Simulation summary

| compound | space group | functional | magnetic moment [μB per atom] |
|---|---|---|---|
| Pd3NiAu2 | P4/mmm | LDA | 0.21 |